bare W(110) slab, reaction [CH3O3S]* + MoCl5 → Cl* + [CH3O3S]MoCl4* at a full inhibitor layer of methanesulfonic acid (bound by MeSO3H → CH3SO3* + ½ H2; 6.1 per nm²), A = 1.48 nm², P = 10 Pa | transition-state theory on r²SCAN+rVV10 (remark: not checked against measurements; each molecule is taken to wait as the bound ion; from a constrained structure, not a true saddle; with estimated vibrations) | log10 of the reaction probability per collision (400 °C) -24.4
amorphous InGaZnO_x (In/Ga/Zn molar ratio 3/1/1), O atom (bonded to 3 In and 1 Zn at 2.11 to 2.24 Å), pristine structure from quench run 4 | HSE06 on r²SCAN geometries (remark: such values missed their lab check; a learned potential made the glass) | quadrupole coupling C_Q of ¹⁷O -3.10 MHz
added Al atom in a-SiCN:H (H content 21 at.%), lowest-energy site per supercell, averaged over supercells | PBEsol on r²SCAN geometries (remark: not checked against measurements; the glass is a bond-switching model; the guest binds to a flaw of the glass in some cells; inside a band) | transition level above valence band (+3/+1) -0.14 eV
cubic Laves phase Be2Cu, cell and coordinates from the r²SCAN meta-GGA | HSE06 + Boltzmann transport with a constant relaxation time (remark: the same calculation in r2SCAN missed its lab check on Hall coefficients for a constant mean free path; the mean Hall coefficient's sign depends on the scattering that is assumed) | ordinary weak-field Hall coefficient at 295 K (negative if electron-like) -0.601 ×10⁻¹⁰ m³/C
Sb occupying Si sites at the coincidence-lattice interface of tetragonal WSi2(110) against Ti-terminated TiN(111), solute coverage 1 atom per 0.71 nm², 4:9 coincidence cell, 0.2° rotation, TiN strained 1.2% and 0.4% | DFT (r2SCAN) (remark: not checked against measurements; an idealized interface, with no sites tried inside the TiN; the conductor would break within itself first) | free-surface segregation energy from a substitutional site in bulk WSi2 (negative if bound) (solute on the WSi2 fracture surface) -3.13 eV
otherwise H-covered 4H-SiC(0001), reaction SiH3* → SiH3(g) (desorption of a radical) at a surface Si atom, Si-H at a neighbouring site, 0.98 nm² periodic surface cell | RPBE//r²SCAN+rVV10 (remark: not checked against measurements) | desorption energy 2.52 eV
polar orthorhombic Pca2₁ Hf0.5Zr0.5O2 with an O vacancy at the 180° domain wall on (010), with the tetragonal pattern reversed and the polar layers in register, which is locally Pbca, cations ordered in planes that alternate along c, at +1% biaxial strain across the polar axis, charge +2, defect at (0.25, 0.75, 0.25) of the non-polar parent's cell, 3-fold O site, one defect per 53 Å² of wall | r²SCAN+rVV10 (remark: not checked against measurements; uncorrected for its images' field, which can attract the wall) | binding energy to the wall (positive if they attract) -0.001 eV | size of its energy difference between the two domains 0.000 eV
N on O's site in amorphous In-Ga-Zn oxide (In:Ga:Zn = 4:2:3), at an O site originally bonded to Zn at 2.08 Å, In at 2.11 Å, In at 2.18 Å, In at 2.21 Å | HSE06 (relaxed in HSE06) (remark: a learned potential made the glass; not checked against measurements, and a related check on crystals missed; one site in one model) | effective correlation energy U 0.15 eV